Computed values

Formula & Case & Theory & Remark & Vertical level above valence band of amorphous HfO2 (charge +3 to +2) [eV] & Relaxation energy after the vertical transition (charge +3 to +2) [eV] & Mass-weighted displacement ΔQ between the charge states (+3/+2) [amu^½ Å] \\
\hline
near-interface N_O in an a-HfO₂/a-SiO₂ stack & 0.7 Å into the amorphous HfO2 from interface 1, at a site bonded to 1 Hf + 1 Si & hybrid DFT (HSE06) & one site in one model; one charge is only metastable; the glass itself may hold the carrier; not converged with the cell's size; this method missed its lab check; includes rebonding & 1.15 & 1.57 & 18.4 \\